Simulation summary

[r2SCAN+rVV10] IrCoBi2Se2 (P2_1, No. 4): bulk modulus = 118 GPa